Calculated properties

(2×1)-reconstructed Ge(100) surface with each dimer capped by one OH and one H and all OH on the same side of the row, band of the Ge-O stretch of OH bonded to Ge (2 modes per cell) at the reacting site before the step O-H* + Hf(NMe2)4 → O-Hf(NMe2)3* + HNMe2, 1.3 nm² cell | rev-vdW-DF2 (remark: not checked against measurements) | IR intensity per cell from the dynamic dipole normal to the surface 46 km/mol
otherwise H-covered Si(001)-2×1, band of the symmetric Ge-H stretch of GeH3 bonded to Ge (one mode per cell) at the reacting site after the step GeH4(g) → GeH3* + H* (at the two atoms of one dimer (bare Ge and bare Ge)), 2.4 nm² cell | rev-vdW-DF2 (remark: not checked against measurements; the product may have lower forms) | IR intensity per cell from the dynamic dipole normal to the surface 29 km/mol
hydroxylated (-111) surface of monoclinic HfO2 with 2.3 terminal OH/nm² and 2.3 bridging OH/nm², band of the bend of OH bonded to two Hf (the 2nd highest in wavenumber of 4 such; one mode per cell) at the reacting site after the step O-H* + Hf(OMe)4 → O-Hf(OMe)3* + MeOH, 1.3 nm² cell | rev-vdW-DF2 (remark: not checked against measurements; the product may have lower forms) | IR intensity per cell from the dynamic dipole normal to the surface 0.5 km/mol
β-Si3N4(0001) with 6.0 NH2 and 6.0 NH per nm², band of the Si-N stretch of NH2 bonded to Si (mixed with the motion of the slab's own bonds; bend of NH bonded to two Si; one mode per cell) at the reacting site after the step N-HfCl3* + NH3 → N-HfCl2(NH2)* + HCl (earlier: HfCl4 binds at N-H and loses Cl as HCl), 1.5 nm² cell | r2SCAN+rVV10 (remark: not checked against measurements; the product may have lower forms) | IR intensity per cell from the dynamic dipole normal to the surface 2.3 km/mol
α-cristobalite SiO2(101) slab bearing 4.9 single silanols (≡Si-OH) per square nanometer of surface, band of the skeletal bend at C bonded to two C and Si (mixed with the C-C stretch of CH bonded to two C; antisymmetric Si-O stretch of O bonded to two Si; one mode per cell) at the reacting site after the step O-H* + SiPh(OMe)3 → O-SiPh(OMe)2* + MeOH, 1.6 nm² cell | r2SCAN+rVV10 (remark: not checked against measurements; the product may have lower forms) | IR intensity per cell from the dynamic dipole normal to the surface 25 km/mol
α-Al2O3(0001) (hydroxylated, bridging OH: 15.3 nm⁻²), band of the bend of OH bonded to two Al (the higher in wavenumber of 2 such; 21 modes per cell), 1.4 nm² cell | DFT-PBEsol (remark: not checked against measurements; rough, from few k-points) | absolute IR intensity A per cell (E ∥ surface, both directions summed) 2000 km/mol
NH2/H-terminated AlN(10-10) (one NH2 on each surface Al, one H on each surface N), band of the antisymmetric N-H stretch of NH2 bonded to Al and Hf (one mode per cell) at the reacting site after the step N-H* + HfCl4 → N-HfCl3* + HCl, 0.9 nm² cell | DFT-PBEsol (remark: not checked against measurements; the product may have lower forms) | IR intensity per cell from the dynamic dipole normal to the surface 0.2 km/mol
clean Ru(0001) surface, band of the up-and-down vibration of H bonded to three Ru (2 modes per cell) at the reacting site after the step H2 → H* + H* (H2 dissociates at a bond to H), 1.0 nm² cell | r2SCAN+rVV10 (remark: not checked against measurements; the product may have lower forms) | IR intensity per cell from the dynamic dipole normal to the surface 0.7 km/mol
hydroxylated MgO(111), with 13.1 bridging OH per nm², band of the bend of OH bonded to three Mg (6 modes per cell) at the reacting site after the step O-H* + MoO2Cl2 → O-MoO2Cl* + HCl, 0.9 nm² cell | DFT-PBEsol (remark: not checked against measurements; the product may have lower forms; less sure, as it couples to atoms that were held) | IR intensity per cell from the dynamic dipole normal to the surface 5.5 km/mol
amorphous InGaZnO4 with 6.9 OH per nm², band of the O-H stretch of OH bonded to Ga (one mode per cell), 1.2 nm² cell | DFT-PBEsol (remark: not checked against measurements; one small patch, and a learned potential made the glass) | IR intensity per cell from the dynamic dipole normal to the surface 14 km/mol
H-covered 3C-SiC(001)-2×1, band of the bend of SiH bonded to two C and Si (the higher in wavenumber of 2 such; one mode per cell) at the reacting site after the step CH3(g) + H* → CH4(g) (at a surface Si atom), 1.5 nm² cell | r2SCAN+rVV10 (remark: not checked against measurements; the product may have lower forms; less sure, as it couples to atoms that were held) | IR intensity per cell from the dynamic dipole normal to the surface 0.1 km/mol